First-principles data

## orthorhombic Ni2Si in Pnma, No. 62
LAK results
remark: not checked against measurements
Fermi surface area summed over both spins: 26.2 Å⁻²
mean Fermi velocity: 4.54 ×10⁵ m/s
density of states at the Fermi level: 0.495 states/(eV atom)

## monoclinic ZrHfO4 in Pc, No. 7, W-for-Hf substitution (WHf), M_tot = 0 μ_B at q = +2, M_tot = 1 μ_B at q = +1
HISS results
remark: the host also self-traps holes; such barriers missed their lab check, and real ones can be far lower
classical capture barrier from the configuration-coordinate curves (hole capture at charge +1): 1.55 eV
Marcus capture barrier (hole capture at charge +1): 1.31 eV

## NH2NH/Ir(111) adsorption system
optB88-vdW//rev-vdW-DF2 results
remark: the same calculation in rev-vdW-DF2 missed its lab check
formation energy (against NH3(g) and H2(g)): 0.41 eV

## hexagonal GaN, K-for-Ga substitution (KGa), M_tot = 1 μ_B at q = -1, M_tot = 0 μ_B at q = -2
DD-r²SCAN results
transition level above valence band (-1/-2): 1.89 eV
transition level below conduction band (-1/-2): 1.80 eV

## the gas-phase reaction Sn(SiMe3)Cl3 → SnCl3 + SiMe3
PBE0-D3(BJ) results
Sn-Si distance to the leaving ligand in the reactant: 2.589 Å
total Wiberg-Mayer bond order to the leaving ligand: 0.80
relaxed force constant of the bond that breaks: 122 N/m
Bader charge on the leaving ligand in the reactant: 0.39 e
electronic dissociation energy to unrelaxed fragments: 304 kJ/mol

## Ta in place of one Al atom in the top plane of the Al/Ir-terminated IrAl(110) surface
r²SCAN+rVV10 on rescaled rev-vdW-DF2 geometries results
remark: the same calculation in rev-vdW-DF2 missed its lab check on pure metals
substitution energy (Ta taken from solid Ta, Al returned to solid Al): 0.77 eV
segregation energy (from the like site 4.4 Å deep, negative if this site is favored): -0.71 eV

## wurtzite AlN in P63mc, Be on Al's site next to a vacancy of Al, net spin 0 μB at charge 0 and 1 μB at charge -1
HISS results
remark: the spin is unsure; may be a broken-symmetry spin state; such barriers missed their lab check, and real ones can be far lower
classical capture barrier from the configuration-coordinate curves (hole capture at charge -1): 0.45 eV
Marcus capture barrier (hole capture at charge -1): 0.51 eV

## the gas-phase ion-pair formation e⁻ + RuF(CO)3 → Ru(CO)3⁺ + F⁻ + e⁻
r²SCAN-D4//ωB97X-D3(BJ) results
remark: not checked against measurements
thermochemical threshold energy at 0 K: 8.66 eV

## amorphous Al2O3 film surface with an areal OH density of 7.2/nm², reaction SiH3Cl → SiH3* + Cl*, 1.11 nm² surface unit cell, gas-phase pressure of 10 Pa
transition-state theory on rev-vdW-DF2//r²SCAN+rVV10 results
remark: this method missed its lab check on sticking probabilities; a lower path may exist; includes a surface proton's move; one patch of a glass that a learned potential made; the slab has a lower form; with estimated vibrations
log10 of the rate constant of the reaction from the adsorbed state in s⁻¹ (250 °C): 0.8

## amorphous SiO2 with 2.1 OSiMe3 and 2.1 OH per nm², surface Si atom (bonded to O and 3 C; 1.4 Å below the surface's top heavy atom; one of 3 alike)
r²SCAN on r²SCAN+rVV10 geometries results
remark: one small patch, and a learned potential made the glass; the surface is metastable, as it has a lower form
Bader charge of Si (ground state): 2.91 e
Bader charge of Si (with the core hole, counting its charge): 2.19 e
range of the initial-state Si 2p3/2 shifts over the like atoms (highest less lowest): 0.28 eV

## [Cu(CH5N)(H2O)3]+ (solvent: water), roughly seesaw, singlet, ligand bound by 1 amine N; ligand, in any protonation state: methylamine
B3LYP-D4/C-PCM with no outer waters results
highest harmonic wavenumber: 3845 cm-1

## electron-induced ionization and fragmentation of an isolated Zn(OAc) molecule into atomic zinc and a rearranged OAc⁺ ion (2 outgoing electrons)
ωB97M-V//ωB97X-D3(BJ) results
remark: not checked against measurements
thermochemical threshold energy at 0 K: 9.69 eV

## amorphous InGaZnO4, O atom (bonded to 1 Ga and 2 Zn; 3.86 Å from the defect) at an O vacancy holding one H (charge +1; as H on metal; the missing O was bonded to 2 Ga and 1 Zn; nearest metals Ga at 1.9 Å, Zn at 2.4 Å, Ga at 2.9 Å, Ga at 3.0 Å and In at 3.5 Å)
LAK on r²SCAN geometries results
remark: such values missed their lab check; a learned potential made the glass
quadrupole coupling C_Q of ¹⁷O: 4.94 MHz

## monoclinic HfO2 in P2_1/c, No. 14, Au-for-Hf substitution (AuHf), charge -2, spin 1/2, about C1 symmetry, nucleus: O with 4 Hf at 2.10 to 2.29 Å, 4.47 Å from the atom with the most spin
HSE06 results
isotropic ¹⁷O hyperfine coupling a: -5.40 MHz
axial ¹⁷O hyperfine coupling b (A∥ = a + 2b): -1.68 MHz
quadrupole coupling eQVzz/h of ¹⁷O: -0.69 MHz
field-gradient asymmetry η: 0.34
net spin on the atom (in its Voronoi cell): 0.010 electrons
net s spin on the atom (in its PAW sphere): 0.001 electrons

## interstitial H near the interface of Hf0.5Zr0.5O2/SiO2 on Si(001), 1.0 Å on the Si side of interface 1, the top Si(001) face under SiO2, coordinated by 2 Si at charge +1 and by 1 Si at charge -1
HSE06 results
remark: one site in one model; this method missed its lab check
isotropic Si-29 hyperfine coupling of the atom with the most spin (charge state 0): -101.5 MHz

## otherwise H-covered GaN(0001), with one Mg atom in the nearest like top site that isn't bonded to the site, reaction CH3* + H* → CH4(g) (recombinative desorption) at two neighbouring top atoms (Ga-CH3 and Ga-H), H on three top atoms in four, 1.05 nm² cell
r²SCAN+rVV10 results
remark: not checked against measurements; other bonds change too; the surface rearranged as it relaxed
reaction energy (to the separated products): -0.06 eV
reaction energy (to the adsorbed products, before desorption): -0.38 eV

## gas-phase dissociative ionization e⁻ + AsCl2(OEt) → AsCl(OEt)⁺ + Cl + 2 e⁻
B2GP-PLYP-D3(BJ)//ωB97X-D3(BJ) results
remark: not checked against measurements
thermochemical threshold energy at 0 K: 10.91 eV

## clean (-111) surface of monoclinic ZrO2, ordered monolayer of the phosphonic acid C10H6F17O3P (R-PO(OH)2 → RPO3H* + H*, R = 1H,1H,2H,2H-perfluorodecyl, H* on a surface anion)
rev-vdW-DF2 results
remark: this kind of calculation missed its lab check; at one density or more, protons moved, so the layer isn't quite the equation's product
packing density with the lowest energy per molecule (out of 2.25 and 3.38): 2.25 molecules/nm²

## CsCl-type BeRh
LAK results
remark: not checked against measurements
Fermi surface area summed over both spins: 54.2 Å⁻²
mean Fermi velocity: 8.90 ×10⁵ m/s
density of states at the Fermi level: 0.584 states/(eV atom)

## N_O in a-In2O3, Fermi level at the CB minimum, reservoirs ½N2 and ½O2
HSE06 results
remark: a learned potential made the glass; not checked against measurements, and a related check on crystals missed
standard deviation over sites of the formation energy (charge +1): 0.46 eV
standard deviation over sites of the formation energy (charge -1): 0.26 eV

## c-Si, S–vacancy complex (SSi–VSi), charge -1, spin 1/2, about Cs symmetry, nucleus: S with 3 Si at 2.31 Å, part of the defect, 3.76 Å from the atom with the most spin
HSE06 results
remark: sensitive to the k-mesh; rough, as it's sensitive to the k-mesh; the isotropic part lacks core polarization
isotropic ³³S hyperfine coupling a: -1.13 MHz
axial ³³S hyperfine coupling b (A∥ = a + 2b): 0.22 MHz

## the aqueous cleavage of the Ge-Ge bond of GeH2(OH)-GeH3 (a cluster model of germanium) by F⁻, 3 further explicit waters, etchant at 1 mol/L, associative path
r²SCAN-D4/SMD//B3LYP-D4 results
remark: this method missed its lab check; no saddle was found, so a constrained structure stands in for it; in ωB97M-V/SMD it lies below a neighboring minimum, so is no barrier from that side
Gibbs energy of the third transition state relative to the separated reactants (Ge-O forms, 25 °C): 106.8 kJ/mol

## Al(C2H5)F2* → AlF2* + C2H5* on Al-terminated γ-TiAl(110)
rev-vdW-DF2 results
remark: this method puts whole depositions too far uphill
reaction energy (each species adsorbed separately): 0.54 eV

## the reaction Ta(HN(CH3)2)N* → TaN* + HN(CH3)2* on N-terminated ε-TaN(10-11)
harmonic transition-state theory on optB88-vdW//rev-vdW-DF2 results
remark: the same calculation in rev-vdW-DF2 missed its lab check on barriers
log10 of the forward rate constant in s⁻¹ (200 °C): 5.1
log10 of the forward rate constant in s⁻¹ (300 °C): 6.5
log10 of the forward rate constant in s⁻¹ (400 °C): 7.5
log10 of the backward rate constant in s⁻¹ (300 °C, per site at unit coverages): 4.9

## hexagonal SiC in P6_3mc, No. 186, two-layer Shockley-type stacking fault with the Zhdanov sequence (6,2) on (0001), 4H crystal, layers counted towards the silicon face in Zhdanov notation, mobile holes at 10×10²⁰ h⁺/cm³
r2SCAN results
expansion normal to the fault: -0.018 Å

## MgO in the rock-salt structure with Be occupying 4 of the 16 Mg sites in the cell, stress-free P1 structure, one SQS configuration, axes of the pseudocubic cell with a ≤ b ≤ c
r²SCAN+rVV10 results
remark: this method missed its lab check
soft-mode frequency along a: 393 cm-1
soft-mode frequency along b: 393 cm-1
soft-mode frequency along c: 400 cm-1
soft-mode share of the ionic permittivity along a: 0.13
soft-mode share of the ionic permittivity along b: 0.09
soft-mode share of the ionic permittivity along c: 0.07

## wurtzite AlN doped with 33.3% La on the cation sites, (0001) film, -2% biaxial strain, one Al32La16N48 SQS
r2SCAN results
remark: the same calculation in r2SCAN+rVV10 missed its lab check
electromechanical coupling kt²: 1.2 %

## amorphous Si3N4 with 4.3 NH2 and 4.3 NH per nm², reaction N-H* + Hf(OtBu)4 → N-Hf(OtBu)3* + tBuOH (Hf(OtBu)4 = tetrakis(tert-butoxo)hafnium) at a full inhibitor layer of acetic acid (bound by AcOH + NH2* → C2H3O2* + NH3; 4.3 per nm²), less one molecule per cell,, 1.16 nm² cell, gas at 10 Pa
transition-state theory on rev-vdW-DF2//r²SCAN+rVV10 results
remark: not checked against measurements; crowded by its periodic images; its edge-sharing tetrahedra may be unusually reactive; one patch of a glass that a learned potential made; the slab has a lower form; with estimated vibrations
log10 of the net rate per site in s⁻¹, ignoring competing reactions (150 °C): -23.9
log10 of the net rate per site in s⁻¹, ignoring competing reactions (250 °C): -20.8
log10 of the net rate per site in s⁻¹, ignoring competing reactions (350 °C): -18.7

## B2 InPd
RPBE results
remark: not checked against measurements
ballistic conductance per area (across the (001) plane): 0.820 ×10¹⁵ S/m²
ballistic conductance per area (across the (110) plane): 0.813 ×10¹⁵ S/m²
ballistic conductance per area (across the (111) plane): 0.838 ×10¹⁵ S/m²
ballistic conductance per area (mean over all planes): 0.820 ×10¹⁵ S/m²

## lone Ti adatom on a suspended h-BN sheet, one layer thick, with a tetravacancy of one N and its three neighbours, its 6 edge atoms replaced by O
rev-vdW-DF2 on r²SCAN+rVV10 geometries results
remark: the same calculation in r2SCAN+rVV10 missed its lab check
binding energy (at its deepest site, against the free atom, positive if bound): 1.29 eV
energy relative to the free atom (at the transition state for passing through): -1.20 eV
energy relative to an adatom on the pristine sheet (at its deepest site): -0.38 eV
energy relative to an adatom on the pristine sheet (at the transition state for passing through): -0.28 eV

## the aqueous half-reaction [Au(OH)2(H2O)2]⁺ + 2 e⁻ ⇌ [Au(OH)2]⁻ + 2 H2O
ωB97M-V/SMD//B3LYP-D4 with 12 explicit outer waters plus a DLPNO-CCSD(T) correction found without them results
remark: the method's mean absolute error on like measurements is 0.09 V
standard reduction potential vs SHE: 0.92 V

## Mo (110), bare, reaction [C6H17N2Si]* + Mo(CO)6 → [C6H17N2Si]Mo(CO)5* + CO at a full inhibitor layer of bis(dimethylamino)dimethylsilane (bound by SiMe2(NMe2)2 → SiC6H17N2* + ½ H2; 2.0 per nm²), 1.54 nm² surface unit cell, gas-phase pressure of 10 Pa
transition-state theory on optB88-vdW//r²SCAN+rVV10 results
remark: not checked against measurements; an unconfirmed saddle; other bonds change too; with estimated vibrations
log10 of the rate constant of the reaction from the adsorbed state in s⁻¹ (250 °C): -8.7